Calculated properties

HSE06 gives cubic ordered Cd₀.₇₅Hg₀.₂₅O (#221) (remark: without LO-TO splitting) a highest optical phonon frequency at Γ of 379 cm-1.
PBEsol gives TiWNi2Zn2 (P-3m1) (remark: without LO-TO splitting) a highest optical phonon frequency at Γ of 315 cm-1.
HSE06 predicts that monoclinic NbRh (#10) (at 3 GPa) has a computed energy band gap of 0.00 eV. Experiment gives NbRh (L1_0, P4/mmm) at ambient pressure a band gap of 0 eV (a metal, no gap).
PET-OMat-S (machine-learned potential) predicts that hexagonal Mo₃AsP₂ (#190) has a V/N of 15.1 Å³ per atom.
PBEsol+DMFT gives Ti3Rh (Fm-3m) (remark: not the ground state) a computed energy band gap of 0.00 eV.
HSE12s+SOC gives hexagonal BaAgSi (#194) a near-Fermi-level density of states (DOS, window half-width ≈ 0.2 eV) of 0.658 states/eV per atom.
M11 predicts that hexagonal MoN₂ (#187) (+2.25% biaxial strain in the (0001) plane) has a computed E_g^dir of 5.433 eV.
HSE06 predicts that trigonal BaCdCu₂P₂ (#164) (remark: doubtful) has a computed energy band gap of 0.21 eV.
PET-MAD-S 1.6 (machine-learned potential) predicts that orthorhombic NaInS (#63) has a lowest optical phonon frequency at Γ (imaginary shown as negative) of 56.32 cm-1.
MACE-MPA-0 (machine-learned potential) gives tetragonal ordered K₀.₂₅Rb₀.₇₅AgSe (#107) (remark: without LO-TO splitting) a highest optical phonon frequency at Γ of 125 cm-1.
r2SCAN gives tetragonal BaIrGe (#129) (-1.5% biaxial strain in the (001) plane) (remark: without LO-TO splitting) a highest optical phonon frequency at Γ of 247 cm-1.
LDA predicts that tetragonal Ta₃Cu (#123) has a near-Fermi-level density of states (DOS, window half-width ≈ 0.2 eV) of 0.972 states/eV per atom and a ⟨v_F⟩ of 3.492 10⁵ m/s.